Q: What does HSEsol give for tetragonal BiSc2O4Br (101) (No. 123) (10.8 Å film)?
A: The calculated VBM–CBM gap is 3.76 eV.

Task: estimate the DFT (PBE) result for rhombohedral TaLi2SbO6 (No. 148) (remark: without LO-TO splitting).
Answer: maximum zone-center phonon frequency (no LO-TO splitting) 823 cm-1

Q: What does DFT (LDA) give for neutral interstitial fluorine in O1-nickel dioxide (27-atom cell, Ni-rich) (remark: doubtful: it includes the strain energy of another functional's geometry)?
A: The formation energy E_f is 0.93 eV.

Q: What does DFT (PBEsol) give for orthorhombic Zn2CdMgO4 (010) (No. 38) (3.9 Å film)?
A: The electron work function is 5.67 eV.

Task: estimate the DFT (PBE) result for a neutral scandium vacancy in hexagonal ScCsCl3 (No. 194) (30-atom cell, from the pure elements).
Answer: formation energy E_f -0.70 eV

Q: What does DFT (PBEsol) give for antiperovskite Ca3GeN?
A: The B_0 is 60 GPa.

Q: What does rev-vdW-DF2 give for a two-dimensional crystal of monoclinic Ge2BiSb3Te8 (No. 6) (1 layer)?
A: The m_e* is 0.09 m_e.

Task: estimate the DFT (r2SCAN) result for a neutral O vacancy (site 3 of 6) in MgCd3Zn2O6 (P3m1) (36-atom cell, from the pure elements).
Answer: formation energy E_f 3.61 eV

Task: estimate the DFT (PBEsol) result for a neutral Si vacancy (next to 1 C) in Si4CGe3 (Amm2) (32-atom cell).
Answer: average DOS within approximately ±0.4 eV of the Fermi level 0.204 states/eV per atom

Q: What does DFT (LDA) give for monoclinic Ni3Fe2 (No. 12)?
A: The closest atom–atom distance is 2.420 angstrom.

Task: estimate the DFT (PBE) result for a neutral La vacancy in rhombohedral AlLaO3 (R-3c) (40-atom cell, from the pure elements) (remark: doubtful: it includes the strain energy of another functional's geometry).
Answer: formation energy E_f 11.84 eV

Task: estimate the LDA (VWN) result for a nitrogen substitutional on oxygen (next to 2 Hf) in tetragonal ordered Hf0.5Zr0.5O2 (No. 115) (under -1% of biaxial strain in the (001) plane, 25% N) (remark: doubtful: the moment doesn't fit the electron count, so bands are partly filled on this k-mesh).
Answer: calculated maximum bandgap in the neighbourhood of the Fermi energy 2.341 eV and calculated energy gap between occupied and unoccupied states 0.000 eV